First-principles data

When GaAlAu in F-43m is calculated with DFT-LDA (remark: without LO-TO splitting), the maximum zone-center phonon frequency (no LO-TO splitting) is 239 cm⁻¹. When CdPb2Se3 in P-3m1 is calculated with MACE-MPA-0 (machine-learned potential), the ΔEf is -0.5 eV/atom. We ran r2SCAN meta-GGA on MgNa2C2O6 in R-3 (remark: doubtful) and found that its orientationally averaged effective hole mass (harmonic average) is 6.715 m_0. We ran GW (G0W0 from PBE) on ordered MgBr1.5I0.5 in P3m1 (+3% uniaxial strain along [11-20], other dimensions held) and found that its calculated VBM–CBM gap is 4.7 eV. We ran HSE06 hybrid DFT on ordered Sn0.75Si0.25O2 in Cmmm (at 20 GPa) and found that its calculated minimum direct band gap is 3.840 eV. We ran DFT (PBE) on Co3Mo4 in R3 (at 10 GPa) and found that its cell parameter a is 6.962 Å, its lattice parameter c is 6.520 Å, its D_calc is 10.20 g/cm³, its mean nearest-neighbour distance is 2.514 Å and its avg. NN distance at the Mo site (12 neighbors) is 2.662 Å. When Cd2AsCl in P3m1 is calculated with PET-OMat-S (machine-learned potential) (remark: without LO-TO splitting), the maximum zone-center phonon frequency (no LO-TO splitting) is 202 cm⁻¹. When Bi4Cu7Mn in Amm2 is calculated with SevenNet-l3i5 (machine-learned potential) (remark: doubtful: it relaxed to a cell whose proportions differ from the given one's by over 8%), the bulk elastic modulus is 78 GPa. We ran DFT (PBEsol) on Sn2PbSi5 in P-42m (on the lattice of Sn2GeSi5) and found that its calculated VBM–CBM gap is 0.0 eV. When GaGd in Cmcm (+0.5% biaxial strain in the (001) plane) is calculated with DFT (PBEsol), the average volume per atom is 24 A^3/atom. We ran DFT (PBE) on zinc-blende Si0.5Ge0.5 in F-43m (+3.6% shear strain between [110] and [001]) and found that its energy relative to the unstrained structure is 5.973 meV/atom and its σ_shear is 2.402 GPa. When omega-phase titanium (+1% biaxial strain in the (10-10) plane) is calculated with DFT (PBE), the N(E) within ~0.2 eV of EF is 0.981 states/eV per atom, the energy relative to the unstrained structure is 2.498 meV/atom and the average in-plane stress (tensile positive) is 2.230 GPa.